According to r2SCAN-D4/SMD//B3LYP-D4, aqueous silicon–silicon bond oxidation in the SiH2(OH)–SiH2F cluster model of Si with peracetic acid as the oxidizer (1 M etchant, +3 explicit H2O, multi-step oxidation) (remark: this method missed its lab check; the change with temperature is unreliable) has a log10 of the Eyring rate per bond in s⁻¹ (80 °C, 1 mol/L of etchant) of 8.0.
According to r2SCAN+rVV10, the reaction Si-N + HCl → Si-Cl + H-N of one molecule with one Si-N bond in SiOCN glass (H atomic fraction 11%, model stoichiometry Si40O40N18C10H14) (at one 1.69 Å bond picked for a low transition state, with the attacked Si bonded to 2 O and 2 N, and the leaving N to 1 H and 2 Si at angles of 117° and 135° to the bond, at the transition state) (remark: the glass is a bond-switching model; the highest of 2 saddles; the attacked bond doesn't fully break; a higher saddle may lie on the way) has an imaginary wavenumber with the rest of the glass held still of 113 cm-1, a distance from the attacked Si to the leaving N of 1.85 Å, a distance from the attacked Si to the molecule's Cl of 2.71 Å, a distance from the molecule's Cl to the transferred H of 3.39 Å and a distance from the leaving N to the transferred H of 1.03 Å.
At the PBE0-D3(BJ) level, the gas-phase reaction CuCp + H2O → Cu(OH) + CpH shows a magnitude of the transition state's imaginary frequency of 1124 cm-1, a O-H distance in the transition state (breaking bond) of 1.396 Å, a Cu-C distance in the transition state (breaking bond) of 2.671 Å, a C-H distance in the transition state (forming bond) of 1.312 Å and a Cu-O distance in the transition state (forming bond) of 1.903 Å.
According to rev-vdW-DF2, an ordered monolayer of the phosphonic acid C12H24F3O3P (R-PO(OH)2 → RPO3H* + H*, R = 12,12,12-trifluorododecyl, H* on a surface anion) on adsorbate-free α-Al2O3(0001) (3.41 molecules/nm², 2 per cell) (remark: this kind of calculation missed its lab check; such tilts were far too large; protons moved, so the layer isn't quite the equation's product; includes a rearrangement of the surface) has a mean tilt of the tails from the surface normal of 52 degrees.